DFT results

When InGaS2Se in Cmc2_1, No. 36 (uniaxial strain ∥ [010]: -1.5%) is calculated with rVV10 (remark: without LO-TO splitting), the top optical phonon is 353 cm⁻¹.

When K2PtO2 in Cmc2_1, No. 36 is calculated with DFT (r2SCAN) (remark: doubtful), the mean electron mass is 1.89 electron masses.

We ran PET-OMAD-S (machine-learned potential) on NaCaHgSb in F-43m, No. 216 and found that its longitudinal speed of sound in a polycrystal is 3.177 km/s, its transverse speed of sound in a polycrystal is 1.855 km/s and its elastic Debye temperature is 206.6 K.

When Cd6SeS3Te2 in C2 (+1.2% shear strain between [100] and [010]) is calculated with Stillinger-Weber (force field), the lowest optical phonon at the zone centre (negative if imaginary) is 76.60 cm⁻¹.